Computed values

Q: What does GGA-PBEsol give for a neutral vacant Al site (VAl) in Al₂AsPO₈ [I4̄] (24-atom cell, μ_i = μ_i(pure element))?
A: The defect formation energy is 13.4 eV.

Q: What does GGA-PBE give for a neutral Fe antisite on the Co site (FeCo) in FeCoSi₄ [R3̄m] (24-atom cell, μ_i = μ_i(pure element))?
A: The defect formation energy is 0.7 eV.

Task: estimate the r2SCAN+D3(BJ)-ATM result for a neutral vacant In site (VIn) (site 2 of 2) in YSc₅In₂N₈ [R3m] (48-atom cell, μ_i = μ_i(pure element)) (remark: doubtful: it includes the strain energy of another functional's geometry).
Answer: defect formation energy 5.8 eV

Q: What does GGA-PBEsol give for a neutral vacant Si site (VSi) (site 3 of 4) in HfTi₃Si₄ [Pm] (32-atom cell, μ_i = μ_i(pure element))?
A: The defect formation energy is 3.1 eV.